According to r2SCAN meta-GGA, substitutional P on the Si site paired with a vacant Hf site (P_Si–Vac_Hf) in hafnon (HfSiO₄) (defect charge -3, point group C2v) has a mean distance from P to 2 O neighbours (for the defect's P) of 1.497 Å and a net spin moment of 0 μB.